- Ti2SeS [P-6m2], 1 + 1 superlattice: HSE cell volume per atom 15.5 Å3/atom